Computed values

With r2SCAN+rVV10, we obtain for the reaction O-H* + CoCp2 → O-Co(C5H5)* + CpH (CoCp2 = bis(cyclopentadienyl)cobalt) at a full inhibitor layer of bis(dimethylamino)dimethylsilane (bound by SiMe2(NMe2)2 + H* → SiC4H12N* + C2H7N; 2.1 per nm²) on amorphous SiO2 with 4.1 OH per nm² (1.45 nm² cell) (remark: not checked against measurements; one patch of a glass that a learned potential made; the slab has a lower form) a ΔE‡ relative to the separated reactants of 1.86 eV, an activation barrier from the adsorbed state of 2.58 eV, a ΔETS, inhibited minus uninhibited surface, each at its best site of 1.84 eV, an adsorbed-product state energy with respect to the isolated reactants of 0.40 eV and a ΔE, separated reactants → separated products of 1.15 eV.

With HSE06-D3(BJ)//r2SCAN+rVV10, we obtain for the reaction [C6H7N]* + MoCl5 → [C6H7N]·MoCl5 at a full inhibitor layer of aniline (bound by aniline → C6H6N* + H*; 1.7 per nm²) on bare amorphous HfO2 surface (cell footprint 1.19 nm²) (remark: not checked against measurements; one patch of a glass that a learned potential made) a ΔE‡ relative to the separated reactants of -1.30 eV, an activation barrier from the adsorbed state of 1.48 eV and a ΔE, separated reactants → separated products of 1.23 eV.

Calculations on the reaction [CHO2]* + HfCl4 → Cl* + [CHO2]HfCl3 at a full inhibitor layer of HCOOH (bound by HCOOH + NH2* → CHO2* + NH3; 4.3 per nm²), less one molecule per cell, on amorphous Si3N4 with 4.3 NH2 and 4.3 NH per nm² (1.16 nm² cell) with optB88-vdW//r2SCAN+rVV10 (remark: not checked against measurements; an unconfirmed saddle; its edge-sharing tetrahedra may be unusually reactive; one patch of a glass that a learned potential made; the slab has a lower form) yield a ΔE‡ relative to the separated reactants of -0.24 eV and an activation barrier from the adsorbed state of 1.26 eV.

With rev-vdW-DF2//r2SCAN+rVV10, we obtain for the reaction O-H* + HfCl4 → O-HfCl3* + HCl at a full inhibitor layer of aniline (bound by aniline + OH* → C6H6N* + H2O; 4.5 per nm²) on a-Al2O3 with an OH site density of 7.2 sites/nm² (cell footprint 1.11 nm²) (remark: not checked against measurements; from a constrained structure, not a true saddle; one patch of a glass that a learned potential made; other bonds change too; the slab has a lower form) a ΔE‡ relative to the separated reactants of 4.79 eV, an activation barrier from the adsorbed state of 5.10 eV and a ΔETS, inhibited minus uninhibited surface, each at its best site of 6.12 eV.

Calculations on the reaction C2H3O2* + H2 → AcOH + H* at a full inhibitor layer of acetic acid (bound by AcOH → C2H3O2* + ½ H2; 7.6 per nm²) on Ru(0001) (clean surface) (cell footprint 1.57 nm²) with RPBE//r2SCAN+rVV10 (remark: r2SCAN+rVV10 missed its lab check on layers' densities and losses) yield a ΔE‡ relative to the separated reactants of 1.73 eV, an adsorbed-product state energy with respect to the isolated reactants of 1.10 eV, a ΔE, separated reactants → separated products of -0.22 eV, a reaction energy from the separated reactants to the separated products, with the surface annealed of -0.73 eV and an E_des of the gaseous product of -1.32 eV.

With rev-vdW-DF2//r2SCAN+rVV10, we obtain for the reaction [C4H7O]* + HfCp2Me2 → Me* + [C4H7O]Hf(C5H5)2Me* (HfCp2Me2 = bis(cyclopentadienyl)dimethylhafnium) at a full inhibitor layer of butanal (bound by butanal → C4H7O* + ½ H2; 4.0 per nm²), less one molecule per cell, on W(110) (clean surface) (cell footprint 1.48 nm²) (remark: not checked against measurements) a ΔE‡ relative to the separated reactants of 0.38 eV, an activation barrier from the adsorbed state of 1.14 eV and an adsorbed-product state energy with respect to the isolated reactants of -1.07 eV.

Calculations on the reaction MoCl5 → MoCl4* + Cl* at a full inhibitor layer of 1-octanethiol (bound by OctSH → C8H17S* + ½ H2; 5.9 per nm²), less one molecule per cell, on bare Mo(110) (1.54 nm² cell) with optB88-vdW//r2SCAN+rVV10 (remark: not checked against measurements; the inhibitors move aside, over an unknown barrier; the reference layer relaxed to a lower form; the top may be a constrained point on the way into the layer) yield a ΔE‡ relative to the separated reactants of -0.43 eV.